Computed values

Task: estimate the r2SCAN result for triclinic Mg6S4TeSe (P1).
Answer: V/N 25 Å³/atom

Task: estimate the HSE06 result for substitutional Pd on the Cu site in tetragonal Cu2SiTe4 (P-42m) (1 of 8 replaced).
Answer: density of states within about 0.4 eV of the Fermi energy 0.496 states/eV per atom

Q: What does r2SCAN give for the tetragonal Fe2Pt3Ni(110) surface (P4/mmm) (3.8 Å thick film)?
A: The average nearest-neighbor distance ⟨d_NN⟩ is 2.546 Å, the film thickness t from the outermost nuclear positions is 2.004 Å and the minimum distance between any two atoms is 2.344 Å.

Q: What does r2SCAN give for a neutral Li interstitial defect in monoclinic SrPdPO5 (C2/c) (periodic cell with 32 atoms)?
A: The maximum host-atom displacement is 0.168 Å.

Task: estimate the HSE06 result for triclinic CoNiPt2 (P-1).
Answer: density of states within about 0.4 eV of the Fermi energy 0.282 states/eV per atom, electron spin polarization in an energy window around E_F -16.28 % and maximum local spin moment 2.320 μ_B

Task: estimate the r2SCAN result for trigonal Ba3SrMg8 (P3m1).
Answer: a-axis length 6.615 Å and cell parameter along the c axis 10.55 Å

Task: estimate the PBEsol result for the monoclinic InGaBP3(010) surface (Cm) (7.3 Å thick film).
Answer: specific surface energy 0.7 J/m^2

Q: What does LDA give for substitutional As on the P site in triclinic PbBiPO5 (P-1) (1 of 6 replaced)?
A: The calculated maximum bandgap in the neighbourhood of the Fermi energy is 3.288 eV and the calculated E_gap (HOMO-LUMO) is 3.288 eV.

Task: estimate the r2SCAN result for orthorhombic Pt5HgAl2 (Cmmm).
Answer: a-axis length 7.705 Å, cell length b 8.065 Å, cell parameter along the c axis 3.982 Å, mass density 16.51 g/cc, average nearest-neighbor distance ⟨d_NN⟩ 2.686 Å and mean separation ⟨d⟩ between mercury and its 12 closest neighbors 2.854 Å

Task: estimate the PET-OMat-S (machine-learned potential) result for monoclinic BaMnAs2O8 (C2/m) (remark: not the ground state).
Answer: G_Hill 37.04 GPa, modulus of elasticity (Hill average) 91.13 GPa, ν_H 0.230, longitudinal wave velocity of the polycrystalline aggregate 4.906 km/s, polycrystalline shear wave velocity 2.905 km/s and Debye temperature from elastic constants 390.0 K

Q: What does HSEsol give for HfGeO4 (I41/a)?
A: The calculated maximum bandgap in the neighbourhood of the Fermi energy is 6.275 eV and the calculated E_gap (HOMO-LUMO) is 6.275 eV.

Q: What does LDA give for the cubic LaYAg2(110) surface (Fm-3m) (7.8 Å thick film) (remark: doubtful)?
A: The density of states within about 0.2 eV of the Fermi energy is 1.213 states/eV per atom.

Q: What does HSE06 give for substitutional Mg on the Ni site in orthorhombic LaNiO3 (Imma) (1 of 8 replaced)?
A: The cell spin magnetic moment is 6 μ_B and the maximum local spin moment is 1.555 μ_B.

Task: estimate the r2SCAN result for monoclinic SrCuInS3 (P21/m).
Answer: minimum distance between any two atoms 2.338 Å

Task: estimate the LDA result for the L21 MnCo2Al(110) surface (9.9 Å thick film) (remark: doubtful: it includes the strain energy of another functional's geometry).
Answer: specific surface energy 2.9 J/m^2

Q: What does PBEsol give for the (100) surface of MgZnSe2 (Pmn21) (8.2 Å film)?
A: The specific surface energy is 0.4 J/m^2.